When GaB2N2P (space group I-4m2) is calculated with HSE06 hybrid DFT, the computed direct gap Eg,dir is 1.961 eV. We ran HSE06 hybrid DFT on Au2Na2Se3S (space group Amm2, #38) and found that its computed direct gap Eg,dir is 1.645 eV and its harmonic mean of the directional hole effective masses is 0.815 m₀. When YAP (yttrium monoaluminate) is calculated with DD-PBE0, the computed direct gap Eg,dir is 8.230 eV. When MgGeTe2 (space group R-3m, #166) is calculated with DFT-LDA, the computed direct gap Eg,dir is 1.197 eV.